Compound & Symmetry & Case & Functional & Remark & ¹³⁹La isotropic hyperfine coupling constant [MHz] & Axial component T of the ¹³⁹La A-tensor (A∥ = a_iso + 2T) [MHz] \\
\hline
hexagonal La2O3 & P-3m1, trigonal & Ge(La), charge 0, spin 1/2, about C3v symmetry, nucleus: La with 7 O at 2.34 to 2.78 Å, 6.65 Å from the atom with the most spin & hybrid DFT (HSE06) & this charge is never the stable one; the isotropic part lacks core polarization & 5.65 & 0.13 \\